{"formula": "alpha-cristobalite SiO2", "sg": "P41212", "case": "-1% uniaxial strain along [001]", "xc": "non-SCC DFTB (tight binding)", "energy relative to the unstrained cell [meV/atom]": 0.157, "uniaxial stress, positive in tension [GPa]": -0.369}